Computed values

We ran r2SCAN+rVV10 on an unsupported (-111) nanosheet comprising 6 cationic layers of m-Hf0.5Zr0.5O2 (P21/c) (Hf and Zr in alternate planes, with 2 H2O taken up on each face, doped with 1 La for Hf and 1 interstitial H per 44 Å² cell, dopants in the middle layers) (remark: not checked against measurements; sensitive to the arrangement of H; its sign can depend on which middle layer the dopants took) and found that its change on doping in the vacuum-level step (face with the higher vacuum level before doping minus face with the lower vacuum level before doping) is -0.68 eV.